| formula | space group | system | theory | average DOS within approximately ±0.4 eV of the Fermi level [states/eV per atom] |
|---|---|---|---|---|
| La2Pt4InSi3 | P-4m2 | neutral In-on-Pt antisite (site 2 of 3), 30-atom cell | DFT (PBEsol) | 0.492 |
| monoclinic CNb<sub>6</sub>P<sub>2</sub> | C2/m, monoclinic | neutral Nb vacancy defect (VNb) (15-fold site), supercell size: 27 atoms | HSEsol | 0.336 |
| Au4In3Sb | Pmm2 | - | MS0 | 0.320 |
| orthorhombic In<sub>3</sub>Ir | Pnma, orthorhombic | (100) face, thickness t = 11.2 Å | SG4 | 0.480 |